crystal  symmetry  functional  calculated band gap [eV]
Ag2Cl8KU  P-1  HSE06  1.6